{"compound": "BeSnP2", "space_group": "I-42d", "method": "DFT-PBEsol", "formation energy per atom [eV atom⁻¹]": -0.23}